{"formula": "PdPtCs4C4", "sg": "P-3m1", "xc": "GGA-PBEsol", "me* [m0]": 0.39}